First-principles data

| crystal | space group | case | method | remark | result |
|---|---|---|---|---|---|
| 4H-silicon carbide | - | Be(Si)-Ti(Si) associate, charge-state-specific ground-state geometry | DFT (r2SCAN) | not checked against measurements | relaxation volume in charge state -1 with the Fermi level at the valence band maximum 4.6 Å3; defect relaxation volume in charge state -1 at EF = E_CBM 4.2 Å3; slope of defect formation energy vs. (001) biaxial tensile strain, charge state -1, Fermi level at VBM -132 meV/%; lowest slope of formation energy vs. tensile strain among defect orientations, uniaxial stress along [100], charge -1, Fermi level at the valence band maximum -68 meV/%; max ∂E_form/∂ε for [100] uniaxial stress, tension positive, maximum taken over orientations, charge state q = -1, εF = VBM -39 meV/% |
| a-Ga-Zn-O (cation ratio Ga:Zn = 5:1) | - | O atom (bonded to 2 Ga and 1 Zn at 1.82 to 2.07 Å), undefected host, quenched structure no. 6 | r2SCAN with semicore states | such values missed their lab check; a learned potential made the glass | ¹⁷O C_Q -7.05 MHz |
| monoclinic (P21/c) HfO2 with La on 12.5% of the cation sites and compensating vacancies on 3.12% of the O sites, with the dopants filling adjacent cation planes in turn, normal to the polar phase's c axis | - | stress-free, Hf28La4O62 cell | DFT (LDA) | not checked against measurements | computed energy band gap (counting any defect levels) 3.96 eV |
| gas-phase oxidative addition CuCp + SiH2Cl2 → Cu(SiH2Cl)CpCl | - | - | ωB97X-D3(BJ) | - | ΔS‡(298 K, 1 bar) relative to separated reactants on the singlet surface -161.2 J/(mol K); ΔZPE‡ (singlet, relative to separated reactants) 4.2 kJ mol⁻¹ |
| Nb | Im-3m | S on Nb's site | DFT-PBEsol | this method makes the host too soft in shear; this method missed its lab check | change in defect formation energy at -1.5% volumetric strain under hydrostatic deformation -73 meV; change in defect formation energy at +1.5% volumetric strain under hydrostatic deformation 65 meV; E_f(ε) − E_f(0) for biaxial strain ε = -2% in the (110) plane, most favorable orientation -169 meV; formation enthalpy change with uniaxial loading along [100] to -1% strain, for the preferred defect orientation -27 meV |
| the reaction WH2Cp2(g) + 10 O2(g) → W(s) + 10 CO2(g) + 6 H2(g) | - | - | CCSD(T) with measured sublimation enthalpies | - | reaction enthalpy at 298 K -43.25 eV |
| hexagonal La2O3 | P-3m1 | vanadium (V, which isn't a vacancy) on La's site, net spin 2 μB at charge 0 and 3 μB at charge -1 | hybrid DFT (HSE06) | one vibration describes it poorly; the host also self-traps holes; such barriers missed their lab check, and real ones can be far lower | classical thermal barrier for hole capture from the 1D configuration-coordinate model, starting charge state -1 2.00 eV |
| gaseous Co(CO)(NO)(CNMe) | - | name: carbonyl(methyl isocyanide)(nitrosyl)cobalt | binary-encounter-Bethe (BEB) theory on G0W0 levels//ωB97X-D3(BJ) | not checked against measurements; spin-contaminated | rate coefficient for ionization by electron impact (Maxwell–Boltzmann distribution, k_BT_e = 2 eV) 8.4e-16 m³/s; rate coefficient for ionization by electron impact (Maxwell–Boltzmann distribution, k_BT_e = 3 eV) 4.7e-15 m³/s; rate coefficient for ionization by electron impact (Maxwell–Boltzmann distribution, k_BT_e = 5 eV) 2.4e-14 m³/s; rate coefficient for ionization by electron impact (Maxwell–Boltzmann distribution, k_BT_e = 10 eV) 1.1e-13 m³/s |
| yttrium- and tungsten-doped TiO2 anatase (2 Y and 1 W in place of titanium in 16 formula units) | - | most favorable arrangement found, P1 symmetry, no external stress | DFT-PBEsol | not checked against measurements | wavenumber of the lowest-lying optic mode at the Brillouin-zone centre (48-atom cell, no LO–TO splitting) 56 cm⁻¹; highest zone-centre optical phonon frequency in the 48-atom cell without LO-TO splitting 936 cm⁻¹ |
| alpha-calcium fluoride | - | Au(Ca) center | DD-RSH-CAM | spin-orbit coupling matters here, and is left out; less sure for a partly filled d or f shell; the host's gap may be too wide; this method missed its lab check | (+1/0) thermodynamic transition level above the valence band edge 5.29 eV; (+1/0) thermodynamic transition level below the conduction band edge 8.05 eV; (0/−1) thermodynamic transition level above the valence band edge 6.82 eV; (0/−1) thermodynamic transition level below the conduction band edge 6.52 eV; (−1/−3) thermodynamic transition level above the valence band edge 10.23 eV; (−1/−3) thermodynamic transition level below the conduction band edge 3.11 eV |
| a-In-Ga-O (cation ratio In:Ga = 1:2) | - | O atom (bonded to 1 In and 2 Ga; 3.98 Å from the defect) at interstitial H (charge +1; as a hydroxyl; nearest metals Ga at 2.6 Å, Ga at 2.6 Å, Ga at 2.7 Å, Ga at 3.1 Å and In at 3.3 Å) | HSE06 on r2SCAN geometries | such values missed their lab check; a learned potential made the glass; includes a lasting rearrangement of the glass | ¹⁷O C_Q 3.53 MHz |
| interstitial oxygen near the interface between amorphous Al2O3 and the underlying amorphous InGaZnO4 | - | 6.0 Å from interface 2 on the amorphous InGaZnO4 side, 2 O neighbours at q = +2, 1 Ga, 3 In and 1 Zn neighbours at q = -2 | hybrid DFT (HSE06) | one site in one model; the glass itself may hold the carrier; includes a wider rearrangement of the stack; the defect moves or rebonds away from this site; not converged with the cell's size; this method missed its lab check | trap energy ET − EV for the 0/-2 transition, with respect to the a-InGaZnO4 valence band 1.77 eV; depth of the (0/-2) defect level below the conduction band edge of amorphous InGaZnO4 0.85 eV; trap energy ET − EV for the 0/-2 transition, with respect to the a-Al2O3 valence band 1.70 eV; depth of the (0/-2) defect level below the conduction band edge of amorphous Al2O3 3.73 eV |
| an extra In atom in amorphous TaC | - | relaxed from the largest voids, mean over sites | RPBE on r2SCAN geometries | not checked against measurements; a learned potential made the glass; the glass settled further at some sites | solution energy relative to bulk In 1.35 eV |
| pristine Mo(110) slab | - | band of the bend of NH bonded to two Mo and N (the lower in wavenumber of 2 such; one mode per cell) at the reacting site after the step N2H4 → NHNH2* + H* (N2H4 dissociates at a bond to H), in-plane cell area of 1.1 nm² | rev-vdW-DF2 | not checked against measurements; the product may have lower forms | IR intensity per cell with the field normal to the surface 0.3 km/mol |
| rutile germanium dioxide | P42/mnm | Pd(Ge) center, charge -1, spin 1/2, about C2h symmetry, nucleus: O with 2 Ge at 1.80 Å and 1 Pd at 2.08 Å, 2.08 Å from the atom with the most spin, mean of 2 alike | r2SCAN on HSE06 geometries | in a test radical the isotropic part was over 25% off the all-electron value | a_iso(¹⁷O) -145 MHz; uniaxial hyperfine constant b of the oxygen-17 nucleus (A∥ = a + 2b) -16.7 MHz |
| cassiterite (tin dioxide) | - | Ca(Sn) center, charge +1, spin 3/2, about Cs symmetry, nucleus: Sn with 6 O at 1.97 to 2.14 Å, 2.14 Å from the atom with the most spin | PBEsol on HSE06 geometries | the ground state is unsure; not a gapped ground state in this method; the isotropic part lacks core polarization | isotropic ¹¹⁹Sn hyperfine coupling constant A_iso 59.3 MHz; anisotropic part (A∥ − a)/2 of the ¹¹⁹Sn hyperfine interaction 1.21 MHz |
| near-interfacial O vacancy in the Al2O3/InP(001) heterostructure (In-terminated substrate) | - | 5.8 Å into the amorphous Al2O3 from interface 2, the lower cation-terminated (001) face of InP against Al2O3, at a site bonded to 3 Al, Fermi level at the VBM of InP, against O2 molecules | HISS | one site in one model; not checked against measurements | formation energy of the defect with charge q = +1 5.34 eV; formation energy of the defect with charge q = 0 6.77 eV |
| the gas-phase ligand exchange Ni(CH3)Cl + Al(CH3)3 → Ni(CH3)2 + Al(CH3)2Cl | - | - | PBE0-D3(BJ)//ωB97X-D3(BJ) | not checked against measurements | TS enthalpy at 298 K vs. separated reactants (triplet path, step 2 of 2) -36.5 kJ mol⁻¹ |
| β-Si3N4(0001) with 6.0 NH2 and 6.0 NH per nm² | - | etch step (*N)2(*NH)Ti(NH2) + HCl(g) → (*N)2(*NH)TiCl + NH3(g) (HCl replacing NH2; Ti in place of the reacting Si atom), 1.50 nm² cell | transition-state theory on HSE06-D3(BJ)//r2SCAN+rVV10 | r2SCAN+rVV10 missed its lab check on barriers; a higher saddle may lie on the way; the saddle covers only a later part of the step | common logarithm of the barrier-crossing rate coefficient in s⁻¹ from the beginning of the reaction path at 25 °C 11.3; common logarithm of the barrier-crossing rate coefficient in s⁻¹ from the beginning of the reaction path at 250 °C 12.1 |
| near-interface As vacancy in HfO2/GaAs(110) | - | 5.0 Å into the GaAs from interface 1, the upper (110) face of GaAs against HfO2, site bonded to 4 Ga | hybrid DFT (HSE06) | one site in one model; a metastable level; this method missed its lab check | vertical transition level relative to the valence band maximum of GaAs, q = +3 → +2 0.55 eV; Franck-Condon relaxation energy in charge state +2 after the vertical transition from +3 0.44 eV; vertical transition level relative to the valence band maximum of GaAs, q = +2 → +3 -0.48 eV; Franck-Condon relaxation energy in charge state +3 after the vertical transition from +2 0.59 eV; mass-weighted structural difference between the equilibrium geometries in charge states +3 and +2 5.8 amu^½ Å |
| an extra Rh atom in hydrogenated amorphous silicon carbonitride (SiCN:H) with 21% H | - | charge 0, mean over cells' lowest sites | r2SCAN+rVV10 on r2SCAN geometries | not checked against measurements; the glass is a bond-switching model; the guest binds to a flaw of the glass in some cells; the glass settled further in some cells | solution energy relative to bulk Rh 0.38 eV; solution energy relative to a free Rh atom -5.41 eV |
| a-In-Zn-O (cation ratio In:Zn = 2:1) | - | Zn atom (neighbours O at 1.91, 1.92, 1.93 and 2.16 Å; nearest metal Zn at 2.71 Å; 2.91 Å from the defect) at an O vacancy (charge +2; the missing O was bonded to 3 In and 1 Zn; nearest metals In at 2.3 Å, In at 2.5 Å, In at 2.6 Å, In at 2.8 Å and Zn at 2.9 Å) | r2SCAN ΔSCF | not checked against measurements; a learned potential made the glass; includes a lasting rearrangement of the glass; without the cell's charged background, about 0.2 eV higher per unit of positive charge | Zn 2p binding energy relative to the average for zinc in the defect-free film 0.10 eV |
| surface reaction Al(CH3)2Cl(a) → Al(CH3)Cl(a) + CH3(a) on Al-terminated θ-CuAl2(001) in the presence of preadsorbed I (6.8 atoms nm⁻²) | - | in-plane cell area 1.46 nm² | optB88-vdW//rev-vdW-DF2 | the same calculation in rev-vdW-DF2 missed its lab check on clean surfaces' barriers; the saddle has no imaginary mode on a rigid slab; the surface itself rearranges; the layer rearranges into a higher form than its reference, and a lower one may exist; it binds differently on the clean surface | coverage-induced shift of the transition-state energy from its clean-surface value, both relative to the gas phase 1.65 eV |
| aqueous-phase [Hf(C6H8N3O2)(OH)3(H2O)] | - | capped octahedral, singlet, ligand bound by 1 amine N, 1 carboxyl O and 1 ring N, protonated at ring N; ligand, in any protonation state: L-histidinate | B3LYP-D4/C-PCM with 12 explicit outer waters | - | number of H-bonds accepted from outer-shell waters 7 |
| amorphous indium gallium zinc oxide with an atomic ratio of In:Ga:Zn = 2:1:3 | - | O atom (bonded to 1 In and 3 Zn; 2.93 Å from the defect) at an O vacancy (charge 0; the missing O was bonded to 3 In and 1 Zn; nearest metals In at 1.9 Å, Zn at 2.3 Å, In at 2.4 Å, In at 2.5 Å and Zn at 2.8 Å) | LAK on r2SCAN geometries | such values missed their lab check; a learned potential made the glass; it may ionize in a larger cell; the sign means little, as η is near 1 | ¹⁷O C_Q -2.42 MHz |
| α-cristobalite SiO2(101) with a single-silanol surface concentration of 4.9 × 10¹⁴ cm⁻² | - | reaction O-AlBr2* + NH3 → O-AlBr(NH2)* + HBr (co-reactant's ligand exchange; following O-H* + AlBr3 → O-AlBr2* + HBr; the grafted Al is bonded to one O and one OH of the surface), in-plane supercell area of 1.63 nm² | r2SCAN+rVV10 | not checked against measurements; includes a rearrangement of the surface | binding energy of the reactant to the surface (negative if bound) -1.22 eV |
| the aqueous cleavage of the Si-N bond of SiF3-N(CH3)2 (a cluster model of SiCN) by HF2⁻ | - | 3 further explicit waters, etchant at 1 mol/L, associative path | LC-ωPBE-D3(BJ)/SMD//B3LYP-D4 | this method missed its lab check | relative Gibbs energy of the pre-reactive complex (25 °C, separated reactants as zero) 35.5 kJ mol⁻¹; ΔG‡(TS1) vs. separated reactants (Si–F formation + H transfer, 25 °C) 42.9 kJ mol⁻¹; ΔG for forming the first intermediate, an adduct, from the separate reactants at 25 °C -1.4 kJ mol⁻¹; G_rel of the 2nd TS (2 H transfers, T = 25 °C, zero at isolated reactants) 4.1 kJ mol⁻¹; Gibbs free energy of the second intermediate (adduct) relative to the separated reactants at 25 °C -56.0 kJ mol⁻¹; ΔG‡ for Si-F bond formation via TS3 measured from the separated reactants at 25 °C -39.2 kJ mol⁻¹ |
| Al2O3 (amorphous) on Ga2O3(-201) (β phase) | - | O atom (bonded to 3 Al at 1.76 to 2.08 Å; 4.8 Å from the defect's centre; 3.5 Å into the amorphous Al2O3 from the other interface) at an O vacancy (charge 0; 5.4 Å into the amorphous Al2O3 from the interface) in a stack | hybrid DFT (HSE06) | one small model of the interface; the glass has partly ordered | ground-state intrinsic atomic orbital (IAO) charge on the oxygen atom -0.89 e |
| wurtzite beryllium oxide | P63mc | V(O)-H(i) associate, charge -3, C1 symmetry, local vibrational mode: the highest of 3, mainly a stretch of Be-H | HSE06 at r2SCAN's lattice | rough, as the stretch pulls hard on its neighbours | harmonic mode frequency ω (104-site supercell, Brillouin zone sampled at one point) 2080 cm⁻¹ |
| a-In-Zn-O (cation ratio In:Zn = 1:1) | - | in the absence of defects | r2SCAN with semicore states | such values missed their lab check, which had only other elements; a learned potential made the glass | average absolute indium-115 quadrupole coupling constant C_Q (mean of 7 quenched samples) 215 MHz; mean absolute ¹¹⁵In quadrupolar coupling constant C_Q (minimum of 7 quenched samples) 193 MHz; site-averaged absolute QCC (C_Q) of In-115, maximum among 7 quenched structures 224 MHz; 1σ scatter of the mean quadrupole coupling constant magnitude C_Q of ¹¹⁵In over 7 quenched samples 11 MHz |
| a-In-Zn-O (cation ratio In:Zn = 1:2) | - | O atom (bonded to 2 In and 2 Zn at 1.99 to 2.22 Å), undefected host, quenched structure no. 5 | r2SCAN with semicore states | such values missed their lab check; a learned potential made the glass | ¹⁷O C_Q 2.58 MHz |
| O atom taking the place of an N dangling-bond atom backed by two Si and one Ga, near the interface of Si3N4 deposited on polar-face GaN | - | interface 1, GaN (0001) (Ga face)/amorphous Si3N4, d = 1.4 Å into the Si3N4 | hybrid DFT (HSE06) | one site in one model; a metastable level; the glass itself may hold the carrier; the defect moves or rebonds away from this site; the carrier is trapped on other atoms nearby; this method missed its lab check | (+1/0) charge transition level above the VBM of GaN 0.85 eV |